Simulation summary

anatase titanium dioxide (I41/amd), substitutional Ni impurity at the Ti site, charge -2, spin 1, about D2d symmetry, nucleus: Ti with 6 O at 1.86 to 2.03 Å, 2.99 Å from the atom with the most spin, mean of 4 alike; PBEsol on HSE06 geometries (remark: hardly checked against measurements for such a metal); isotropic ⁴⁷Ti hyperfine coupling a 0.45 MHz; axial ⁴⁷Ti hyperfine coupling b (A∥ = a + 2b) -0.19 MHz